Computed values

formula	symmetry	method	single-crystal elastic constant C33 [GPa]	single-crystal elastic constant C44 [GPa]	νH	polycrystalline longitudinal elastic wave velocity vl [km s⁻¹]	polycrystalline shear wave velocity [km s⁻¹]	Debye temperature derived from elastic moduli [K]
Ba2Mg3Si	R-3m, #166	HSEsol	57.21	22.23	0.225	4.103	2.444	263.2